Computed values

LiScAl6 in Fm-3m by anisotropic Eliashberg theory in PBEsol → superconducting transition temperature from anisotropic Eliashberg theory 0.1 K
SrTe2I in Cmcm by r2SCAN+rVV10, from the Fermi surface → ⟨ω_p⟩ 6.01 eV
BeB2Se4 in I-4 by HSE06 → computed band gap E_g 2.84 eV
Ba3Ti3O12B2 in P-62m by r2SCAN → computed lowest direct bandgap 3.00 eV